AsP in C2/m, monoclinic, P = 0.5 GPa by r2SCAN meta-GGA → mean density of states in a window of roughly ±0.2 eV centred on EF 0.219 states/eV per atom, mean Fermi velocity ⟨vF⟩ 9.173 10⁵ m/s
Ru5Ge2Si3 in P2/m by GGA-PBEsol → mean atomic volume 13 Å3/atom